Simulation summary

triclinic Pd₇In₂Ga₂ (space group P-1) | r2SCAN meta-GGA | ħω_p: 4.75 eV | Fermi velocity vF (rms): 6.29 ×10⁵ m/s | λ × ρ0: 14.6 ×10⁻¹⁶ Ω m² | ωp,min: 4.04 eV | plasma frequency along the direction where it is highest: 5.31 eV | ρ0λ along the best axis: 12.2 ×10⁻¹⁶ Ω m²
monoclinic Ba₂Ag₇Zn₂ (space group C2/m) | r2SCAN meta-GGA | ħω_p: 3.97 eV | Fermi velocity vF (rms): 5.81 ×10⁵ m/s | λ × ρ0: 19.7 ×10⁻¹⁶ Ω m² | ωp,min: 2.18 eV | plasma frequency along the direction where it is highest: 5.05 eV | ρ0λ along the best axis: 12.9 ×10⁻¹⁶ Ω m²
tetragonal ZrTi₂GaC (space group P4/mmm) | r2SCAN meta-GGA | ħω_p: 3.00 eV | Fermi velocity vF (rms): 3.51 ×10⁵ m/s | λ × ρ0: 20.0 ×10⁻¹⁶ Ω m² | ωp,min: 3.00 eV | plasma frequency along the direction where it is highest: 3.01 eV | ρ0λ along the best axis: 19.5 ×10⁻¹⁶ Ω m²
orthorhombic La₆Au₅Zn (space group Immm) | r2SCAN meta-GGA | ħω_p: 4.20 eV | Fermi velocity vF (rms): 5.14 ×10⁵ m/s | λ × ρ0: 15.5 ×10⁻¹⁶ Ω m² | ωp,min: 3.96 eV | plasma frequency along the direction where it is highest: 4.53 eV | ρ0λ along the best axis: 13.2 ×10⁻¹⁶ Ω m²